Simulation summary

Q: What does r2SCAN+rVV10 give for the reaction OH* + H2O2 → OOH* + H2O (surface group's replacement) on non-crystalline InGaZnO4 bearing 6.9 surface OH groups per nm² (A_cell = 1.16 nm²) (remark: one patch of a glass that a learned potential made)?
A: The TS bond length of the new Ga-O bond is 1.92 Å, the H-O distance at the transition state (a bond that the reaction forms, shorter of two) is 1.02 Å, the H-O distance at the transition state (a bond that the reaction forms, longer of two) is 1.45 Å, the interatomic O-H distance at the TS for the shorter of two bonds that break is 1.09 Å, the transition-state O-H bond length, longer of the two bonds broken is 1.61 Å and the TS bond length of the scissile Ga-O bond is 1.94 Å.